Simulation summary

1. HfO₂/SiO₂ bilayer on (001)-oriented Si₀.₇₅Ge₀.₂₅ epitaxially strained to the Si lattice, O vacancy with added F (charge -1; 0.6 Å into the amorphous SiO2 from the Si0.75Ge0.25/SiO2 interface at the channel's upper face; nearest its centre are F at 1.0 Å, Si at 1.0 Å and Si at 2.0 Å) in a stack: PBEsol on HSE06 geometries (remark: atoms' shifts narrowly missed their lab check; one small model of the interface; the alloy is an ordered stand-in) initial-state Si 2p BE with the defect minus that without it, for one atom 1.0 Å from the defect center -0.38 eV, initial-state Si 2p BE with the defect minus that without it, for one atom 2.0 Å from the defect center -0.68 eV, initial-state O 1s BE with the defect minus that without it, for one atom 2.2 Å from the defect center -0.68 eV, initial-state O 1s BE with the defect minus that without it, for one atom 2.5 Å from the defect center -0.26 eV, initial-state Ge 2p BE with the defect minus that without it, for one atom 2.9 Å from the defect center -0.49 eV, initial-state Si 2p BE with the defect minus that without it, for one atom 3.4 Å from the defect center -0.19 eV
2. SiO2 on Si0.5Ge0.5(001) strained to Si, O vacancy (charge 0; 2.2 Å into the amorphous SiO2 from the interface; nearest its centre are Si at 1.3 Å, Si at 1.4 Å and O at 2.3 Å) in a stack: PBEsol on HSE06 geometries (remark: atoms' shifts narrowly missed their lab check; one small model of the interface; the alloy is an ordered stand-in) initial-state Si 2p BE with the defect minus that without it, for one atom 1.3 Å from the defect center -0.03 eV, initial-state Si 2p BE with the defect minus that without it, for one atom 1.4 Å from the defect center -0.04 eV, initial-state O 1s BE with the defect minus that without it, for one atom 2.3 Å from the defect center 0.04 eV, initial-state ΔBE(O 1s) due to the defect (avg. of 2 atoms, 2.4 Å from defect center) 0.10 eV, initial-state O 1s BE with the defect minus that without it, for one atom 2.5 Å from the defect center 0.03 eV, initial-state ΔBE(O 1s) due to the defect (avg. of 2 atoms, 2.6 Å from defect center) -0.01 eV
3. SiO2 on Si(110), interstitial H (charge -1; 1.3 Å into the amorphous SiO2 from the interface; nearest its centre are H at 0.0 Å, Si at 1.5 Å and H at 2.3 Å) in a stack: PBEsol on HSE06 geometries (remark: atoms' shifts narrowly missed their lab check; one small model of the interface) initial-state Si 2p BE with the defect minus that without it, for one atom 3.9 Å from the defect center -0.23 eV
4. HfO₂/SiO₂ on a (001)-oriented silicon substrate, interstitial O (charge 0; 3.5 Å into the Si from the Si/SiO2 interface at the channel's upper face; nearest its centre are O at 0.0 Å, Si at 1.6 Å and Si at 1.6 Å) in a stack: PBEsol on HSE06 geometries (remark: atoms' shifts narrowly missed their lab check; one small model of the interface) initial-state ΔBE(Si 2p) due to the defect (avg. of 2 atoms, 1.6 Å from defect center) 0.20 eV, initial-state ΔBE(Si 2p) due to the defect (single atom, lower ΔBE of 2 site types 3.0 Å from defect center) -0.23 eV, initial-state ΔBE(Si 2p) due to the defect (single atom, higher ΔBE of 2 site types 3.0 Å from defect center) -0.11 eV, initial-state Si 2p BE with the defect minus that without it, for one atom 3.1 Å from the defect center -0.14 eV, initial-state ΔBE(Si 2p) due to the defect (avg. of 2 atoms, 3.2 Å from defect center) -0.16 eV, initial-state Si 2p BE with the defect minus that without it, for one atom 3.3 Å from the defect center -0.15 eV
5. Hf₀.₅Zr₀.₅O₂/SiO₂ on a (001)-oriented silicon substrate, Si dangling bond (backed by two Si and one O) (charge 0; spin moment 1 μB; 0.5 Å into the Si from the Si/SiO2 interface at the channel's lower face; nearest its centre are Si at 0.0 Å, O at 1.6 Å and Si at 2.3 Å) in a stack: PBEsol on HSE06 geometries (remark: atoms' shifts narrowly missed their lab check; one small model of the interface) initial-state Si 2p BE with the defect minus that without it, for one atom 0.0 Å from the defect center 0.11 eV, initial-state O 1s BE with the defect minus that without it, for one atom 1.6 Å from the defect center 0.09 eV, initial-state ΔBE(Si 2p) due to the defect (avg. of 2 atoms, 2.3 Å from defect center) 0.06 eV, initial-state Si 2p BE with the defect minus that without it, for one atom 3.2 Å from the defect center 0.03 eV, initial-state Si 2p BE with the defect minus that without it, for one atom 3.6 Å from the defect center 0.02 eV, initial-state Si 2p BE with the defect minus that without it, for one atom 3.7 Å from the defect center 0.00 eV
6. nitrided SiO₂ on the (0001) and (000-1) faces of 4H-SiC, O vacancy (charge +2; 4.3 Å into the amorphous SiO2 from the interface at the C face (000-1) of 4H-SiC; nearest its centre are O at 2.3 Å, O at 2.6 Å and Si at 2.7 Å) in a stack: PBEsol on HSE06 geometries (remark: atoms' shifts narrowly missed their lab check; one small model of the interface; atoms move off their sites) initial-state Si 2p BE with the defect minus that without it, for one atom 2.9 Å from the defect center 2.30 eV, initial-state O 1s BE with the defect minus that without it, for one atom 3.1 Å from the defect center 1.27 eV, initial-state O 1s BE with the defect minus that without it, for one atom 3.2 Å from the defect center 1.96 eV, initial-state O 1s BE with the defect minus that without it, for one atom 3.3 Å from the defect center 1.45 eV, initial-state O 1s BE with the defect minus that without it, for one atom 3.4 Å from the defect center 1.67 eV, initial-state Si 2p BE with the defect minus that without it, for one atom 3.5 Å from the defect center 1.05 eV
7. Si4O5N2 on Si(001), Si dangling bond (backed by three Si, a model of the Pb1 centre) with added F (charge 0; 0.4 Å into the Si from the interface; nearest its centre are F at 0.8 Å, Si at 0.8 Å and Si at 2.6 Å) in a stack: PBEsol on HSE06 geometries (remark: atoms' shifts narrowly missed their lab check; one small model of the interface) initial-state Si 2p BE with the defect minus that without it, for one atom 3.6 Å from the defect center 0.04 eV, initial-state Si 2p BE with the defect minus that without it, for one atom 3.8 Å from the defect center -0.08 eV, initial-state O 1s BE with the defect minus that without it, for one atom 3.9 Å from the defect center 0.06 eV, initial-state Si 2p BE with the defect minus that without it, for one atom 4.0 Å from the defect center -0.08 eV, initial-state Si 2p BE with the defect minus that without it, for one atom 4.1 Å from the defect center 0.06 eV, initial-state Si 2p BE with the defect minus that without it, for one atom 4.2 Å from the defect center 0.04 eV